DFT results

| Formula | Case | Method | Remark | Result |
|---|---|---|---|---|
| α-cristobalite SiO2(101) with 4.9 single silanols per nm² | C atom (in C7H9Ru; bonded to 3 H and C) of the adsorbed product of the step O-H* + Ru(EtCp)(dmpd) → O-Ru(EtCp)* + Hdmpd (dmpd = 2,4-dimethylpentadienyl), coverage 0.61 per nm² | PBEsol ΔSCF on r²SCAN+rVV10 geometries | not checked against measurements; the product may have lower forms | core-level C 1s binding-energy shift (relative to C bonded to 3 H and C in gaseous Ru(EtCp)(dmpd), 1.52 Å from its heavy neighbour) -0.12 eV |
| bare (0001)-oriented ruthenium surface | C atom (in C2H6ClSi; bonded to 3 H and Si, and to Ru of the surface) of reacted SiMe2Cl2 (split into C2H6ClSi (on Ru) and Cl (on Ru)), adsorbed at an areal density of 0.99/nm² | PBEsol ΔSCF on r²SCAN+rVV10 geometries | not checked against measurements; other products may be lower | core-level C 1s binding-energy shift (relative to C bonded to 3 H and Si in gaseous SiMe2Cl2, after adding the adsorbate-free surface's work function) -1.68 eV |